Computed values

reaction Ti(N(CH3)2)2(CH3)Cl* + H* → Ti(N(CH3)2)2Cl* + CH4* on Al-terminated γ-TiAl(110); rev-vdW-DF2; Ti-C distance in the transition state (breaking bond) 2.28 Å; C-H distance in the transition state (forming bond) 1.53 Å; magnitude of the transition state's imaginary frequency (rigid slab) 1003 cm-1; net Bader charge on the adsorbate in the transition state -1.57 e; zero-point correction to the forward barrier -0.03 eV
reaction Ti(Cp)* → Ti* + (Cp)* on Al-terminated Al3Ti(110); rev-vdW-DF2; Ti-C distance in the transition state (breaking bond) 3.42 Å; magnitude of the transition state's imaginary frequency (rigid slab) 37 cm-1; net Bader charge on the adsorbate in the transition state -0.35 e; zero-point correction to the forward barrier -0.06 eV